crystal & symmetry & case & lab value & method & result \\
\hline
BiO13Si3SrY3 & No. 4 & temperature: 300 & - & Boltzmann equation in PET-MAD, on a structure that the potential relaxed and DFT didn't & share of the lattice thermal conductivity that is tunnelling between modes at 300 K by the Boltzmann equation in a learned potential 60.12 %; share of the heat-carrying phonons' scattering that is by four-phonon collisions at 300 K by the Boltzmann equation in a learned potential 9.9 %; free path beyond which half of the heat is carried at 300 K by the Boltzmann equation in a learned potential 2.1 nm; lattice thermal conductivity along a at 300 K by the Boltzmann equation in a learned potential 1.04 W/(m K); lattice thermal conductivity along b at 300 K by the Boltzmann equation in a learned potential 1.01 W/(m K); lattice thermal conductivity along c at 300 K by the Boltzmann equation in a learned potential 1.08 W/(m K) \\
PSi & No. 194 & - & PSi (Cmc21): formation enthalpy = -61.9 kJ/mol (298 K) & r²SCAN & formation energy -0.18 eV/atom \\